First-principles data

amorphous mixed oxide of indium, gallium and zinc in the atomic proportions 1:4:1, O atom (neighbours Ga at 1.87 Å (which has 4 O), Ga at 1.92 Å (4 O), Ga at 2.12 Å (5 O); 3.95 Å from the defect) at an O vacancy (charge +2; the missing O was bonded to 1 In and 2 Ga; nearest metals Ga at 2.4 Å, In at 2.5 Å, Ga at 2.9 Å, Ga at 2.9 Å and Ga at 3.3 Å), 1 eV line broadening, absolute energy scale set by the measured peak of ZnO / LAK with a full core hole on r²SCAN geometries (remark: not checked against measurements; a learned potential made the glass) / O K-edge XAS peak cross-section (1st of 3 peaks) 0.95 Mb / O K-edge absorption cross section at the 2nd of 3 peaks 0.71 Mb / absolute height of the 3rd of 3 oxygen K-edge absorption peaks 0.70 Mb
amorphous indium-gallium oxide (1:1 In:Ga), O atom (neighbours Ga at 1.84 Å (which has 4 O), Ga at 1.86 Å (4 O), In at 2.16 Å (5 O); 3.61 Å from the defect) at an O vacancy (charge +2; the missing O was bonded to 1 In and 2 Ga; nearest metals Ga at 1.8 Å, In at 1.9 Å, Ga at 2.9 Å, Ga at 3.2 Å and In at 3.7 Å), 1 eV line broadening, absolute energy scale set by the measured peak of ZnO / r²SCAN with a full core hole (remark: not checked against measurements; a learned potential made the glass) / O K-edge XAS peak cross-section (1st of 3 peaks) 1.23 Mb / O K-edge absorption cross section at the 2nd of 3 peaks 0.72 Mb / absolute height of the 3rd of 3 oxygen K-edge absorption peaks 0.67 Mb